Calculated properties

When a surface O atom (bonded to Si, and to Si of the adsorbate; 0.4 Å below the adsorbate-free surface's top heavy atom) beside the adsorbed product of the step O-H* + Si(OEt)4 → O-Si(OEt)3* + EtOH on (101) face of alpha-cristobalite SiO₂ carrying 4.9 hydroxyls per square nanometre as single silanols (adsorbate coverage of 0.61 per nm²) is calculated with r2SCAN on r2SCAN+rVV10 geometries (remark: the product may have lower forms), the Bader effective charge of oxygen in the ground state is -1.63 e and the Bader charge of O with the core hole (hole charge included) is -0.91 e.
We ran r2SCAN on r2SCAN+rVV10 geometries on a surface O atom (bonded to 3 Hf; 1.2 Å below the surface's top heavy atom; one of 3 alike) of hydroxylated m-HfO₂(1̄11) with terminal and bridging OH coverages of 2.3 and 2.3 nm⁻² and found that its Bader effective charge of oxygen in the ground state is -1.32 e and its Bader charge of O with the core hole (hole charge included) is -0.79 e.